Compound	Symmetry	Functional	Magnetization M [μB/atom]
ScMnBe	P4122	r²SCAN	0.0
ZrSc₃Si₈	Pmm2, No. 25	r²SCAN	0.0
Mn₄Be₃As₂Te₄	P4̄m2, No. 115	r²SCAN+rVV10	0.0
SrCaSe2	R-3m	r²SCAN+rVV10	0.0
VNaTeO₆	P3, No. 143	r²SCAN	0.0
PtRu₂U	P4/mmm, No. 123	r²SCAN	0.0
LiBeN	I-4	r²SCAN	0.0
TcCsH₈	R3m, No. 160	r²SCAN	0.0
copper thiophosphate (Cu₃PS₄)	I4̄2m, No. 121	HSEsol	0.0
NiCaF₆	P3̄1c, No. 163	r²SCAN	0.0
K2GeAs2	Ibam	PBE	0.0
CsLaCu2S4	Pc	r²SCAN	0.0
AlOCl	F-43m	PBE	0.0
BaLiBr₃	Cmcm, No. 63	HSEsol	0.0
Co₄Ti₂GeAs	P4/mmm, No. 123	r²SCAN	0.6
Os₂Mg₂Li₄O₉	C2/m, No. 12	r²SCAN	0.4